Relaxed structures from a DFT study of Sn on Ga's site at the As core of the 90° Shockley partial in GaAs (F-43m)

They can include metastable forms and reference structures, such as a clean host or a free molecule. Learned potentials proposed many of the starting structures, and made any amorphous part.

The defect in the dipole's cell (As288Ga287Sn, charge +1), relaxed in r2SCAN:
576
Lattice="19.6274 -19.6999 0.0151 21.968 19.6999 -0.0305 0 0 16.0337" pbc="T T T"
Ga 22.728 -15.997 0.009
As 15.689 -13.527 0.01
As 22.627 -13.541 0.007
Ga 18.013 -12.706 0.011
As 10.99 -10.225 0.021
As 17.974 -10.247 0.007
Ga 20.295 -9.435 0.005
As 20.325 -6.977 0.006
As 27.2 -6.995 -0.001
Ga 22.642 -6.158 0.002
Ga 29.504 -6.211 0.018
Ga 8.596 -6.11 0.017
Ga 15.711 -6.134 0
As 29.56 -3.75 0.012
As 36.23 -3.798 -0.01
As 8.504 -3.656 0.016
As 22.758 -3.698 0
Ga 3.81 -2.864 0.014
Ga 18.193 -2.867 0
Ga 25.075 -2.878 -0.007
As 18.533 -0.423 0
Ga 1.108 0.416 0.021
As 35.466 2.824 -0.001
As 21.135 2.871 -0.004
Ga 16.639 3.75 -0.001
Ga 23.459 3.714 -0.006
Ga 37.78 3.717 -0.014
As 16.709 6.184 0.005
As 23.575 6.166 -0.003
As 30.605 6.247 0.03
Ga 19 6.991 -0.003
Ga 25.897 6.988 0.002
Ga 32.995 6.999 -0.002
As 12.133 9.406 -0.014
As 19.021 9.437 0.002
As 25.942 9.444 -0.002
Ga 14.428 10.199 0.025
Ga 21.315 10.266 -0.007
Ga 28.263 10.274 0.01
As 21.279 12.72 -0.01
As 28.245 12.733 -0.007
Ga 16.687 13.459 -0.009
Ga 23.58 13.546 -0.013
As 23.473 16 -0.022
Ga 18.851 16.795 -0.02
As 3.448 -0.415 0.077
Ga 7.909 0.397 0.057
Sn 30.583 3.617 0.087
As 14.403 12.64 0.068
Ga 31.87 -3.032 0.213
Ga 13.888 0.617 0.268
As 32.432 -0.638 0.727
Ga 11.644 0.607 1.302
As 34.725 -0.618 1.746
Ga 12.183 -6.044 1.944
As 12.243 -3.564 1.851
Ga 24.317 0.421 1.939
As 10.97 2.928 1.894
Ga 8.705 7.005 1.944
As 16.991 -16.815 2.013
Ga 19.297 -15.983 2.015
As 19.176 -13.532 2.012
As 26.047 -13.509 1.987
Ga 14.495 -12.73 2.018
Ga 21.483 -12.715 2.009
As 14.474 -10.252 2.01
As 21.443 -10.261 2.007
As 28.306 -10.263 1.988
Ga 30.615 -9.516 2
Ga 9.821 -9.375 2.035
Ga 16.812 -9.427 2.014
Ga 23.744 -9.437 2.006
As 30.605 -7.086 2.008
As 16.845 -6.961 2.019
As 23.769 -6.985 2.005
As 9.831 -6.888 2.017
Ga 19.182 -6.152 2.012
Ga 26.073 -6.183 2.001
As 5.024 -3.667 2.026
As 19.306 -3.692 2.016
As 26.162 -3.724 1.999
Ga 28.465 -2.95 2.015
Ga 35.107 -3.041 2.008
Ga 21.641 -2.861 2.002
Ga 14.687 -2.807 1.978
As 28.78 -0.486 1.954
As 21.967 -0.411 1.985
Ga 17.5 0.411 2.031
Ga 39.278 0.431 1.972
As 4.24 2.87 1.998
As 17.714 2.868 2.003
As 24.613 2.872 1.993
Ga 34.234 3.605 2.013
Ga 20.013 3.7 2.004
Ga 26.965 3.688 2.045
Ga 6.495 3.75 1.959
Ga 13.212 3.817 1.968
As 34.114 6.092 2.002
As 13.27 6.235 2
As 20.124 6.154 2.003
As 27.076 6.15 2.003
Ga 15.572 6.981 2.009
Ga 22.427 6.992 2.004
As 15.58 9.417 2.025
As 22.468 9.448 2.001
As 29.459 9.455 2.019
Ga 17.868 10.238 2.008
Ga 24.78 10.278 2.002
As 17.831 12.686 2.007
As 24.759 12.736 1.995
Ga 20.114 13.522 1.996
Ga 27.076 13.575 2.002
As 20.005 15.976 1.984
Ga 22.285 16.816 1.98
As 21.96 19.273 1.985
Ga 32.89 -6.311 2.114
Ga 7.346 -2.79 2.063
As 15.211 -0.398 2.059
Ga 4.649 0.423 2.064
Ga 29.409 6.979 2.083
As 32.855 -3.877 2.239
As 7.032 -0.338 2.202
As 31.785 2.722 2.252
Ga 31.029 0.342 2.471
As 11.756 -0.361 3.632
Ga 11.194 -2.748 3.913
As 38.079 -0.43 3.914
Ga 27.637 0.396 3.911
Ga 35.701 0.412 3.882
Ga 9.859 3.797 3.923
As 9.847 6.229 3.941
As 20.444 -16.824 4.018
Ga 22.737 -15.996 4.021
As 15.686 -13.538 4.018
As 22.622 -13.546 4.014
Ga 18.011 -12.714 4.015
Ga 24.914 -12.726 4.007
As 10.985 -10.253 4.028
As 17.977 -10.257 4.013
As 24.866 -10.279 4.007
Ga 27.161 -9.485 3.997
Ga 13.312 -9.379 4.006
Ga 20.297 -9.441 4.011
As 27.157 -7.05 4.006
As 20.33 -6.984 4.01
As 13.327 -6.894 3.983
Ga 29.466 -6.345 4.012
Ga 22.642 -6.157 4.007
Ga 15.686 -6.106 4.021
Ga 8.674 -5.994 4.029
As 29.458 -3.927 4.004
As 36.237 -3.77 4.032
As 22.758 -3.701 4.003
As 15.78 -3.641 4.029
As 8.701 -3.49 4.031
Ga 3.784 -2.876 4.019
Ga 25.071 -2.882 4
Ga 18.162 -2.849 4.018
As 3.444 -0.422 4.017
As 25.341 -0.426 3.976
Ga 1.129 0.422 3.995
Ga 14.055 0.395 4.046
Ga 20.868 0.42 4.024
As 28.141 2.823 4.035
As 14.284 2.868 3.955
As 21.145 2.872 4.005
As 35.436 2.859 4.011
As 7.575 2.995 3.988
Ga 16.577 3.682 4.001
Ga 23.469 3.708 4.005
Ga 37.775 3.706 3.982
As 16.679 6.137 4.011
As 23.589 6.168 4.002
Ga 12.136 7.012 4.002
Ga 18.976 6.961 4.006
Ga 25.913 6.999 4.011
Ga 32.946 6.959 4.016
As 12.128 9.44 4.009
As 19.008 9.413 4.007
As 25.965 9.465 4.002
Ga 14.437 10.189 4.037
Ga 21.303 10.252 4.005
Ga 28.293 10.316 4.018
As 21.269 12.707 4
As 28.305 12.795 4
Ga 16.687 13.478 4.019
Ga 23.569 13.535 3.997
As 23.455 15.988 3.987
Ga 18.852 16.816 3.98
As 18.522 -0.406 4.075
As 30.599 6.105 4.08
As 14.422 12.619 4.078
Ga 31.669 -3.063 4.245
Ga 30.549 3.622 4.175
Ga 8.071 0.607 4.287
As 31.152 -0.658 4.787
Ga 10.31 0.597 5.326
As 28.846 -0.629 5.767
As 34.777 -0.48 5.927
Ga 39.254 0.419 5.929
As 10.941 2.92 5.905
As 16.968 -16.824 6.02
Ga 19.282 -15.995 6.021
As 19.166 -13.54 6.022
As 26.046 -13.507 6.025
Ga 14.517 -12.694 6.02
Ga 21.476 -12.724 6.02
As 21.434 -10.268 6.018
As 28.309 -10.265 6.002
As 14.489 -10.229 6.006
Ga 30.609 -9.49 6.03
Ga 9.818 -9.384 6.032
Ga 16.823 -9.42 6.015
Ga 23.736 -9.447 6.01
As 30.603 -7.059 6.039
As 16.857 -6.962 6.01
As 23.755 -6.997 6.013
As 9.829 -6.897 6.029
Ga 19.191 -6.152 6.013
Ga 26.059 -6.21 6.011
Ga 12.178 -6.048 6.008
As 26.124 -3.762 6.012
As 4.999 -3.696 6.015
As 19.317 -3.697 6.008
As 12.231 -3.563 6.005
Ga 28.421 -3.036 5.988
Ga 21.651 -2.866 6.01
Ga 35.079 -2.947 6.018
Ga 7.307 -2.809 6.014
As 21.985 -0.418 6.018
Ga 24.299 0.437 6
As 4.237 2.876 6.013
As 17.691 2.864 6.011
As 24.613 2.883 6.01
Ga 13.231 3.71 5.969
Ga 20.005 3.689 6.006
Ga 26.963 3.704 6.01
Ga 34.239 3.7 6.042
Ga 6.502 3.753 6.018
As 20.118 6.147 6.009
As 13.256 6.159 5.99
As 27.073 6.163 6.015
As 34.159 6.16 6.013
Ga 8.71 6.996 5.962
Ga 15.552 6.955 6.016
Ga 22.426 6.98 6.006
As 15.573 9.398 6.038
As 22.465 9.437 6.007
As 29.456 9.457 6.023
Ga 17.865 10.219 6.011
Ga 24.777 10.263 6.006
As 17.838 12.665 6.01
As 24.749 12.72 5.999
Ga 20.114 13.529 6.002
Ga 27.063 13.553 5.998
As 20.005 15.987 5.989
Ga 22.287 16.826 5.989
As 21.976 19.286 5.965
Ga 32.898 -6.3 6.093
Ga 14.642 -2.78 6.056
As 6.751 -0.401 6.094
Ga 4.471 0.413 6.054
Ga 17.323 0.419 6.072
Ga 29.413 6.983 6.055
As 32.869 -3.864 6.175
As 14.931 -0.331 6.197
As 31.912 2.826 6.162
Ga 32.553 0.44 6.464
As 10.199 -0.388 7.636
Ga 10.816 -2.773 7.912
As 25.503 -0.423 7.939
Ga 27.891 0.416 7.899
Ga 35.932 0.39 7.883
Ga 9.874 3.767 7.925
As 20.437 -16.826 8.027
Ga 22.729 -15.997 8.026
As 15.685 -13.528 8.027
As 22.627 -13.54 8.024
Ga 18.009 -12.706 8.028
Ga 24.91 -12.682 8.016
As 10.983 -10.245 8.038
As 17.973 -10.248 8.024
As 24.88 -10.239 8.016
Ga 13.319 -9.409 8.014
Ga 20.294 -9.434 8.022
Ga 27.184 -9.443 8.005
As 20.326 -6.976 8.022
As 27.201 -6.994 8.016
As 13.358 -6.939 7.99
Ga 22.643 -6.155 8.019
Ga 29.504 -6.209 8.035
Ga 8.595 -6.111 8.033
Ga 15.708 -6.137 8.017
As 36.227 -3.796 8.005
As 8.504 -3.657 8.033
As 15.833 -3.682 8.011
As 22.763 -3.694 8.017
As 29.561 -3.749 8.029
Ga 3.809 -2.863 8.03
Ga 18.192 -2.868 8.017
Ga 25.081 -2.868 8.01
As 18.533 -0.424 8.017
As 38.226 -0.436 7.965
Ga 1.108 0.416 8.038
Ga 20.851 0.422 8
As 35.448 2.829 8.02
As 7.631 2.876 7.998
As 21.136 2.871 8.012
As 28.18 2.856 7.983
As 14.358 2.998 8.006
Ga 16.638 3.75 8.016
Ga 23.462 3.711 8.01
Ga 37.763 3.716 8.004
As 30.601 6.111 8.046
As 9.841 6.201 7.961
As 16.708 6.184 8.022
As 23.577 6.165 8.014
Ga 12.138 6.974 7.992
Ga 18.999 6.992 8.014
Ga 25.903 6.984 8.017
Ga 32.939 6.969 8.016
As 12.133 9.405 8.003
As 19.02 9.437 8.019
As 25.944 9.442 8.014
Ga 14.428 10.198 8.042
Ga 21.315 10.267 8.01
Ga 28.267 10.27 8.026
As 21.278 12.721 8.007
As 28.246 12.731 8.01
Ga 16.686 13.46 8.007
Ga 23.58 13.547 8.004
As 23.472 16.001 7.994
Ga 18.849 16.798 7.996
As 3.448 -0.414 8.094
Ga 7.91 0.397 8.074
Ga 30.577 3.627 8.1
As 14.404 12.638 8.085
Ga 31.87 -3.023 8.232
Ga 13.888 0.616 8.285
As 32.43 -0.631 8.741
Ga 11.644 0.607 9.319
As 34.723 -0.618 9.758
As 12.243 -3.566 9.868
Ga 24.32 0.425 9.947
As 10.97 2.928 9.911
As 16.989 -16.815 10.024
Ga 19.296 -15.983 10.03
As 19.176 -13.532 10.028
As 26.047 -13.509 10.004
Ga 14.48 -12.736 10.031
Ga 21.483 -12.715 10.025
As 14.471 -10.257 10.025
As 21.443 -10.261 10.023
As 28.306 -10.263 10.005
Ga 30.615 -9.516 10.017
Ga 9.818 -9.379 10.043
Ga 16.808 -9.429 10.03
Ga 23.744 -9.436 10.023
As 30.605 -7.087 10.024
As 16.843 -6.963 10.035
As 23.769 -6.984 10.022
As 9.83 -6.891 10.032
Ga 19.181 -6.152 10.028
Ga 26.073 -6.18 10.017
Ga 12.182 -6.045 9.959
As 5.024 -3.666 10.042
As 19.307 -3.692 10.033
As 26.164 -3.722 10.014
Ga 35.106 -3.039 10.024
Ga 21.642 -2.86 10.018
Ga 28.467 -2.94 10.029
Ga 14.687 -2.808 9.995
As 28.789 -0.479 9.963
As 21.969 -0.41 10
Ga 17.5 0.411 10.047
Ga 39.276 0.431 9.986
As 4.24 2.87 10.015
As 17.713 2.868 10.02
As 24.628 2.873 10.002
Ga 34.162 3.585 10.021
Ga 20.012 3.7 10.018
Ga 26.993 3.677 10.004
Ga 6.495 3.75 9.976
Ga 13.211 3.817 9.985
As 27.083 6.145 10.014
As 34.105 6.082 10.008
As 13.269 6.235 10.018
As 20.124 6.155 10.019
Ga 8.705 7.005 9.961
Ga 15.572 6.981 10.026
Ga 22.427 6.992 10.016
Ga 29.426 6.959 10.047
As 15.58 9.417 10.042
As 22.468 9.448 10.017
As 29.462 9.442 10.028
Ga 17.868 10.238 10.024
Ga 24.78 10.278 10.015
As 17.831 12.686 10.023
As 24.758 12.736 10.011
Ga 20.114 13.523 10.012
Ga 27.076 13.576 10.015
As 20.004 15.977 9.999
Ga 22.284 16.817 9.997
As 21.959 19.273 10.001
Ga 32.89 -6.311 10.13
Ga 7.346 -2.79 10.079
As 15.211 -0.399 10.076
Ga 4.649 0.423 10.081
As 31.711 2.769 10.14
As 7.032 -0.338 10.219
As 32.855 -3.878 10.253
Ga 31.031 0.393 10.465
As 11.757 -0.361 11.649
Ga 11.194 -2.748 11.928
As 38.079 -0.43 11.93
Ga 27.637 0.397 11.914
Ga 35.699 0.411 11.89
Ga 9.859 3.797 11.94
As 20.444 -16.824 12.033
Ga 22.737 -15.996 12.037
As 15.684 -13.539 12.029
As 22.622 -13.546 12.03
Ga 18.01 -12.715 12.03
Ga 24.913 -12.726 12.023
As 10.985 -10.252 12.04
As 17.976 -10.257 12.029
As 24.866 -10.279 12.024
Ga 27.161 -9.485 12.014
Ga 13.312 -9.379 12.02
Ga 20.296 -9.441 12.027
As 27.157 -7.051 12.021
As 20.33 -6.984 12.026
As 13.327 -6.893 11.999
Ga 29.466 -6.345 12.027
Ga 22.642 -6.157 12.023
Ga 15.686 -6.106 12.037
Ga 8.674 -5.994 12.041
As 29.458 -3.928 12.016
As 36.238 -3.772 12.046
As 22.759 -3.701 12.019
As 15.78 -3.641 12.046
As 8.701 -3.489 12.047
Ga 3.784 -2.876 12.035
Ga 25.071 -2.882 12.014
Ga 18.162 -2.849 12.033
As 3.444 -0.422 12.034
As 25.342 -0.426 11.987
Ga 1.129 0.421 12.011
Ga 20.868 0.42 12.037
As 28.135 2.826 12.031
As 14.284 2.868 11.972
As 21.145 2.872 12.017
As 35.432 2.858 12
As 7.575 2.995 12.005
Ga 16.577 3.682 12.018
Ga 23.469 3.708 12.003
Ga 37.772 3.704 11.99
As 16.679 6.137 12.028
As 9.847 6.229 11.958
As 23.589 6.168 12.015
Ga 12.136 7.012 12.019
Ga 18.976 6.961 12.022
Ga 25.913 7 12.008
Ga 32.948 6.96 12.017
As 12.128 9.44 12.026
As 19.008 9.413 12.023
As 25.965 9.466 12.015
Ga 21.303 10.252 12.021
Ga 28.292 10.317 12.017
As 21.269 12.707 12.016
As 28.305 12.796 12.014
Ga 16.687 13.476 12.034
Ga 23.569 13.535 12.012
As 23.455 15.988 12.003
Ga 18.852 16.816 11.996
As 18.522 -0.406 12.091
Ga 14.055 0.395 12.063
Ga 30.537 3.636 12.091
As 30.598 6.114 12.08
Ga 14.437 10.189 12.054
As 14.422 12.619 12.095
Ga 31.668 -3.059 12.255
Ga 8.071 0.607 12.304
As 31.15 -0.653 12.781
Ga 10.31 0.597 13.343
As 28.846 -0.634 13.769
As 34.795 -0.489 13.943
Ga 39.255 0.419 13.944
As 10.941 2.92 13.922
As 16.968 -16.825 14.03
Ga 19.282 -15.995 14.036
As 19.166 -13.54 14.037
As 26.046 -13.507 14.041
Ga 14.529 -12.69 14.033
Ga 21.476 -12.724 14.036
As 21.434 -10.269 14.034
As 28.309 -10.264 14.018
As 14.492 -10.226 14.021
Ga 30.609 -9.49 14.046
Ga 9.822 -9.378 14.04
Ga 16.826 -9.419 14.031
Ga 23.736 -9.448 14.026
As 16.858 -6.961 14.026
As 23.755 -6.998 14.029
As 9.83 -6.892 14.044
Ga 19.192 -6.152 14.029
Ga 26.059 -6.212 14.027
Ga 12.18 -6.046 14.022
As 26.123 -3.763 14.027
As 4.999 -3.696 14.031
As 19.317 -3.697 14.025
As 12.231 -3.561 14.021
Ga 28.422 -3.042 14.001
Ga 35.084 -2.957 14.034
Ga 21.65 -2.867 14.025
Ga 7.307 -2.809 14.03
As 21.982 -0.419 14.033
Ga 24.296 0.433 14.009
As 4.236 2.876 14.029
As 17.693 2.864 14.027
As 24.597 2.882 14.02
Ga 13.231 3.71 13.986
Ga 20.007 3.689 14.02
Ga 26.934 3.718 13.973
Ga 34.294 3.71 14.046
Ga 6.501 3.753 14.035
As 20.119 6.147 14.025
As 13.256 6.159 14.007
As 27.063 6.172 14.027
As 34.167 6.165 14.019
Ga 8.71 6.996 13.979
Ga 15.552 6.955 14.034
Ga 22.426 6.98 14.019
Ga 29.392 7.01 14.022
As 22.465 9.437 14.022
As 29.453 9.475 14.034
Ga 17.865 10.218 14.028
Ga 24.777 10.263 14.019
As 17.838 12.665 14.027
As 24.749 12.719 14.015
Ga 20.114 13.528 14.018
Ga 27.063 13.552 14.012
As 20.005 15.986 14.005
Ga 22.288 16.826 14.006
As 21.977 19.285 13.981
As 30.603 -7.059 14.055
Ga 32.898 -6.299 14.109
Ga 14.643 -2.779 14.072
As 6.751 -0.401 14.111
Ga 4.471 0.413 14.071
Ga 17.324 0.419 14.087
As 31.972 2.783 14.05
As 15.573 9.398 14.055
As 32.868 -3.862 14.187
As 14.932 -0.33 14.214
Ga 32.566 0.391 14.47
As 10.199 -0.388 15.653
Ga 10.817 -2.773 15.929
Ga 27.878 0.356 15.907
Ga 35.939 0.381 15.905
Ga 9.874 3.767 15.941
As 20.435 -16.826 16.043
Ga 24.909 -12.683 16.033
As 24.88 -10.239 16.033
Ga 13.331 -9.4 16.03
Ga 27.184 -9.444 16.022
As 13.361 -6.932 16.007
As 15.834 -3.68 16.028
As 25.486 -0.433 15.956
As 38.233 -0.438 15.983
Ga 20.851 0.422 16.017
As 28.047 2.819 16.001
As 7.631 2.877 16.015
As 14.359 2.998 16.023
As 9.841 6.201 15.978
Ga 12.138 6.974 16.008
